Computed values

Calculations on Sn2AgNi3Sb (Cm, no. 8) with WC yield an electronic DOS in a window of about ±0.2 eV centered on the Fermi energy of 0.477 states/eV per atom. Calculations on Sn8Ru (P-62m, no. 189) with HSE06 yield an electronic DOS in a window of about ±0.2 eV centered on the Fermi energy of 0.463 states/eV per atom. With GGA-PBEsol, we obtain for CaLuSi2 (Amm2) an electronic DOS in a window of about ±0.2 eV centered on the Fermi energy of 0.504 states/eV per atom, an avg. Fermi velocity vF of 4.111 10⁵ m/s, a modulus of rigidity (Hill average) of 55.80 GPa, a modulus of elasticity (Hill average) of 135.1 GPa, a Poisson's ratio (Voigt–Reuss–Hill average) of 0.211 and a longitudinal acoustic velocity (polycrystalline average) of 5.316 km s⁻¹. With r²SCAN, we obtain for Ni4AuSn (C2/m) (remark: doubtful: the average over energy may be far from the value at the Fermi level itself, and can even change the other way) an electronic DOS in a window of about ±0.2 eV centered on the Fermi energy of 0.881 states/eV per atom.